compound & space group & case & theory & result \\
\hline
MgAg2SnTe3Se & Cm & - & SevenNet-l3i5 (machine-learned potential) & volume 33 Å³ per atom \\
Sn4Ni2Pd (001) surface & C2/m & 5.1 Å thick layer & PBEsol+DMFT & maximum dynamically screened moment of a d shell in the paramagnetic state 0.069 Bohr magnetons; highest instantaneous on-site magnetic moment of the d electrons 0.953 Bohr magnetons; quasiparticle mass enhancement factor m*/mb 1.143 \\